First-principles data

As<sub>2</sub>Co<sub>2</sub>La [#139] (+1.5% biaxial strain in the (001) plane) was studied in DFT (PBEsol), where its ε<sub>⊥</sub> (normal to the (001) plane) equals -1.926 %.

Al<sub>3</sub>CoCu [#107] (+2% biaxial strain in the (001) plane) was studied in DFT (PBEsol), where its ε<sub>⊥</sub> (normal to the (001) plane) equals -3.049 %.

Within DFT (PBEsol), AlCuN<sub>2</sub>Rb [#115] (+1% biaxial strain in the (001) plane) is found to have an ε<sub>⊥</sub> (normal to the (001) plane) of -0.568 %.

Within DFT (PBE), Co<sub>2</sub>Fe<sub>2</sub>N [#123] (-1.2% biaxial strain in the (001) plane) is found to have an ε<sub>⊥</sub> (normal to the (001) plane) of 0.781 %.